Calculated properties

gas-phase formation of RuO(CH₃O)F₃ and HF from RuOF₄ and CH₃OH by protonolysis by ωB97X-D3(BJ) → Ru–F bond distance (reacting bond, first reactant) 1.83 Å, Ru-F Mayer BO (reacting bond, reactant 1) 0.83, Hirshfeld charge q_Ru in reactant 1 1.00 e, R_H–O (reacting bond in reactant 2) 0.96 Å, Mayer bond order of the second reactant's reacting hydrogen–oxygen bond 0.98
gas-phase insertion reaction of SiF₂ with RuOF₄ giving RuO(SiF₃)F₃ by ωB97X-D3(BJ) → Ru–F bond distance (reacting bond, first reactant) 1.83 Å, Ru-F Mayer BO (reacting bond, reactant 1) 0.83, Hirshfeld charge q_Ru in reactant 1 1.00 e